First-principles data

Q: What does r2SCAN+D3(BJ) give for BaSO₄ (0 0 1) in Pnma, no. 62 (10.7 Å thick layer)?
A: The electron affinity is 0.79 eV.

Task: estimate the DFT (r2SCAN) result for the (010) surface of Cs2AuCdO in P21/m (9.7 Å film).
Answer: electron affinity 1.87 eV

Q: What does LAK give for a 2D slab of Sb₂SeTe₂?
A: The electron affinity is 4.36 eV.

Q: What does DFT (r2SCAN) give for ordered In₀.₅Al₀.₅Se (0 1 0) in P1̄, no. 2 (10.1 Å thick layer)?
A: The electron affinity is 3.82 eV.